Simulation summary

Task: estimate the optB88-vdW//rev-vdW-DF2 result for isomerization of the cyclic adsorbate cyclo[CH(O)CHCHCHCH]* to ring-opened CHCHCHCHCHO* on Ru(0001) (remark: not checked against measurements).
Answer: reaction energy relative to isolated adsorbed species, without coadsorbate interactions -0.47 eV

Task: estimate the HSE06 result for Sr and Si co-doped wurtzite AlN (12.5% and 12.5% of cation sites, respectively) (stress-free, Al36Sr6Si6N48 SQS supercell, one configuration) (remark: not checked against measurements).
Answer: lattice parameter a 3.188 Å and unit-cell parameter c 5.105 Å

Q: What does r2SCAN-D4//ωB97X-D3(BJ) give for gaseous MgCl(OiPr) (name: chloro(isopropoxo)magnesium) (remark: not checked against measurements)?
A: The vertical ionisation energy (VIE) is 9.21 eV, the AIE is 8.86 eV, the E(neutral) − E(anion) with both at the neutral equilibrium geometry is 0.31 eV, the adiabatic EA is 0.87 eV and the vertical photodetachment energy of the anion is 1.71 eV.

Q: What does r2SCAN give for Pt on Ti's site in rock-salt TiC (space group Fm-3m) (remark: not checked against measurements)?
A: The relaxation volume is 1.0 Å3, the biaxial strain coefficient of the formation energy, (001) plane, tensile strain positive is -24 meV/% and the formation energy change per unit tensile strain under [100] uniaxial stress is -10 meV/%.

Task: estimate the harmonic transition-state theory on r2SCAN+rVV10//rev-vdW-DF2 result for the elementary step SiCl2I* → SiCl2* + I* over the silicon-terminated (021) facet of C49-phase TiSi2 (axis convention a < c < b) (remark: the same calculation in rev-vdW-DF2 missed its lab check on barriers).
Answer: log10 of the reverse rate coefficient in s⁻¹ per surface site at 300 °C, for unit coverages of the reacting species 2.5

Q: What does RPBE//PBE0-D3(BJ) give for the gas-phase reaction AlH(CH3)Cl → Al(CH3) + HCl (remark: the same calculation in ωB97M-V missed its lab check on main-group barriers)?
A: The activation enthalpy of an individual reaction step at 298 K is 251.2 kJ mol⁻¹.

Task: estimate the transition-state theory on optB88-vdW//r2SCAN+rVV10 result for the reaction Mo(CO)6 → Mo(CO)5* + CO at a full inhibitor layer of butanoic acid (bound by nPrCOOH + OH* → C4H7O2* + H2O; 4.5 per nm²), less one molecule per cell, on a-Al2O3 (7.2 OH/nm²) (in-plane cell area 1.11 nm², pressure of the gas 10 Pa) (remark: not checked against measurements; an unconfirmed saddle; one patch of a glass that a learned potential made; the reference layer relaxed to a lower form; the slab has a lower form; with estimated vibrations).
Answer: log10(r_net / s⁻¹) per site at 150 °C, competing reactions neglected -13.9, log10(r_net / s⁻¹) per site at 250 °C, competing reactions neglected -11.3 and log10(r_net / s⁻¹) per site at 350 °C, competing reactions neglected -9.7

Q: What does r2SCAN give for a pair made of Nb incorporated on the W sublattice and N incorporated on the Se sublattice in 2H-WSe2 (2H polytype, at the measured lattice, charge 0, Cs symmetry, local vibrational mode: the 3rd highest of 3)?
A: The harmonic ¹⁴N → ¹⁵N isotope shift for the defect N atom is -18.3 cm-1.